Simulation summary

According to r2SCAN, C54 TiSi2 with Si substituted on Ti sites at the (113) twin boundary (one antisite atom per 0.72 nm², with a the shortest axis and c the longest) (remark: not checked against measurements; the antisite atom relaxes over 1 Å off that site) has a segregation energy from a substitutional site in bulk TiSi2 (negative if bound) (most stable site) of -2.35 eV.